PBEsol ΔSCF on r2SCAN+rVV10 geometries run on bare TiN(100), C atom (bonded to 2 H and 2 C; one of 2 alike) of intact adsorbed 3-hexyne, coverage 0.86 per nm² (remark: not checked against measurements; a bond of the surface opens; the hole is probably overscreened in this small cell) finished: core-level C 1s binding-energy shift (relative to C bonded to 2 H and 2 C in gaseous hexyne, after adding the adsorbate-free surface's work function) = -2.79 eV
r2SCAN+rVV10//rev-vdW-DF2 run on CHCCHCHC* dissociation into CCHCHC* and CH* on W(110) (remark: the same calculation in rev-vdW-DF2 missed its lab check) finished: forward activation barrier from the adsorbed reactant = 0.94 eV
DD-PBE0 on r2SCAN+rVV10 geometries run on NaCl-type MgO with 2 Be substituted for Mg per 16 formula units, one quasi-random cell, (111) film at +2% biaxial strain, space group P1 (remark: not checked against measurements) finished: calculated E_g = 7.44 eV
r2SCAN+rVV10 run on calcium-doped HfO2 in the polar Pca2_1 phase, Ca on 3.12% of cation sites with compensating V_O on 1.56% of O sites, (001) film at -1% biaxial strain, one quasi-random Hf31CaO63 cell, uniform polarization reversal with the polar and spacer layers swapping roles finished: transition-state cell volume normalized per cation site = 32.83 Å³, calculated E_g (at the transition state) = 4.47 eV
ωB97X-D3(BJ) run on gaseous SnMe2Cl2⁺, doublet, cation of: dichlorodimethyltin finished: maximum Hirshfeld spin on an individual methyl ligand = 0.67, Hirshfeld spin population on each Cl atom = 0.06
transition-state theory on r2SCAN+rVV10 with PBEsol's prefactor run on one adsorbed Ir atom at an A-type step (square microfacet) of Ir(111) with an alternating Ir–Ru step edge (remark: this method missed its lab check on barriers; the slab's magnetism may be an artefact; the added element's arrangement is assumed) finished: jump rate per path parallel to the step at its foot, 25 °C = 1.1e-09 s⁻¹, jump rate per path parallel to the step at its foot, 100 °C = 2.4e-05 s⁻¹, jump rate per path parallel to the step at its foot, 250 °C = 2.2 s⁻¹, jump rate per path parallel to the step at its foot, 400 °C = 1200 s⁻¹
r2SCAN+rVV10 run on clean Si(001)-(2×1) surface, band of the Si-H stretch of SiH3 bonded to Si (mixed with the symmetric Si-H stretch of SiH2 bonded to Ge and Si; 3 modes per cell) at the reacting site after the step Si2H6(g) → Si2H5* + H* (at neighbouring atoms of two dimers in one row (bare Si and bare Ge)), 2.4 nm² cell (remark: the product may have lower forms) finished: lower end of the band's harmonic frequency range = 2168 cm^-1, highest harmonic normal-mode frequency within the band = 2221 cm^-1
HISS run on a Ga dangling bond (backed by two As and one O) with added H near the interface of Al2O3 on cation-terminated In0.5Ga0.5As(001), 0.3 Å into the In0.5Ga0.5As from interface 2, the lower cation-terminated (001) face of In0.5Ga0.5As against Al2O3 (remark: one site in one model; shallow levels aren't counted; a lower structure may be missing) finished: stable charge state across the In0.5Ga0.5As band gap = 0.00 e
harmonic transition-state theory on r2SCAN+rVV10//rev-vdW-DF2 run on the reaction SiHF* → SiH* + F* on Si-terminated C54-TiSi2(111) precovered with 17.6 Si per nm², 1.36 nm² cell (remark: the same calculation in rev-vdW-DF2 missed its lab check on clean surfaces' barriers; the surface itself rearranges; the layer rearranges into a lower form than its reference; the layer has a lower arrangement that the search missed; the search may have missed a lower arrangement of the layer) finished: log₁₀ of the forward rate constant k_f (s⁻¹) at 200 °C = -0.2, log₁₀ of the forward rate constant k_f (s⁻¹) at 300 °C = 2.1, log₁₀ of the forward rate constant k_f (s⁻¹) at 400 °C = 3.7
HISS run on +2 charge state of a peroxide created by self-trapping of holes in a-In-Ga-O (In-to-Ga ratio of 3 to 1), on atoms within a few Å of an O site at the top of the valence band, originally bonded to In at 2.01 Å, In at 2.09 Å, In at 2.11 Å, Fermi level at the conduction band minimum, against the perfect film (remark: a learned potential made the glass; not checked against measurements, and a related check on crystals missed; one site in one model) finished: formation energy in charge state +2 = 3.16 eV
scalar-relativistic Hartree-Fock run on pair of neutral He and I atoms in vacuum, lowest electronic state found, head-on collision, by centre-of-mass energy (remark: not checked against measurements) finished: internuclear separation at closest approach for E = 1 eV = 2.048 Å, internuclear separation at closest approach for E = 3 eV = 1.681 Å, internuclear separation at closest approach for E = 10 eV = 1.285 Å, internuclear separation at closest approach for E = 30 eV = 0.977 Å, internuclear separation at closest approach for E = 100 eV = 0.703 Å, internuclear separation at closest approach for E = 300 eV = 0.4758 Å
PBE0-D3(BJ) run on gaseous ZrCl4(CO) finished: molecular dipole moment = 2.29 D, HOMO level = -9.39 eV, calculated HOMO/LUMO gap, ΔE_H-L = 6.45 eV, zero-point vibrational energy (ZPVE) = 31.7 kJ mol⁻¹, standard-state entropy at 298 K = 432 J/(mol K), harmonic IR peak position of the most intense band = 408 cm^-1
r2SCAN+rVV10 run on (-111)-oriented monoclinic HfO2 after surface hydroxylation (2.3 × 10¹⁴ terminal and 2.3 × 10¹⁴ bridging OH groups/cm²), F atom (bonded to S, and to Hf of the surface) of intact adsorbed SF6, coverage 0.76 per nm² finished: F–S bond length = 1.60 Å, F–Hf(surf) bond length = 2.59 Å, height above the topmost non-hydrogen atom of the adsorbate-free surface = 0.6 Å
r2SCAN run on a-InGaZnO4 at a low density of 5.24 g/cm³, O atom (bonded to 2 In and 2 Zn; 2.60 Å from the defect) at interstitial H (charge -1; as H on metal; nearest metals Ga at 1.6 Å, Zn at 2.4 Å, Zn at 2.4 Å, Zn at 2.8 Å and In at 3.0 Å) (remark: such values missed their lab check; a learned potential made the glass; usually not the lowest form at this charge) finished: ¹⁷O quadrupole coupling constant (C_Q) = 1.57 MHz, quadrupolar asymmetry = 0.38
transition-state theory on rev-vdW-DF2//r2SCAN+rVV10 run on (0001) surface of GaN, hydrogen-terminated away from the reaction site, reaction GaCl3(g) + NH2* → NH(GaCl2)* + HCl(g) (exchange with a surface group; the two bonds swap partners) at a surface Ga atom, H on three top atoms in four, a neighbouring Ga bears H, 1.05 nm² cell (remark: not checked against measurements; the products lie above the transition state; the surface rearranged as it relaxed) finished: lg(r/s⁻¹) per free surface site, gas → TS, 1 Torr, 900 °C = 4.1, lg(r/s⁻¹) per free surface site, gas → TS, 1 Torr, 1100 °C = 3.8, log k (base 10, s⁻¹) referenced to the adsorbed state, T = 700 °C = 5.3, log k (base 10, s⁻¹) referenced to the adsorbed state, T = 900 °C = 6.7, log k (base 10, s⁻¹) referenced to the adsorbed state, T = 1100 °C = 7.7
HSE06 run on interstitial H near the interface of Hf0.5Zr0.5O2/SiO2 on Si(001), 2.8 Å into the amorphous SiO2 from interface 3, the second interface of SiO2 with Hf0.5Zr0.5O2, bonded to 1 O at charge +1, bonded to 1 Hf at charge -1 (remark: one site in one model) finished: total spin moment in charge state -1 = 0.00 μ_B, minimum bond length at the H atom (H–Hf bond), charge state -1 = 1.864 Å, IAO atomic charge of H for the defect in charge state -1 = -0.36 e